| Compound | Symmetry | System | Theory | Zr donor level below the conduction band minimum (HSE06) [eV] | Defect acceptor ionization energy EA − EV calculated with HSE06 [eV] | Deepest defect transition level measured from the nearer of the VBM and CBM (HSE06) [eV] |
|---|---|---|---|---|---|---|
| Ba3As2Se6 | R3c, No. 161 | As-site Zr (Zr_As) | the study of a defect in HSE06 (with r²SCAN+rVV10's lattice and size correction) | 1.13 | 1.55 | 1.13 |
| ZnAlSbTe | Pmn21 | Zr on Al's site | the study of a defect in HSE06 (with r²SCAN+rVV10's lattice and size correction) | 1.12 | 1.93 | 1.09 |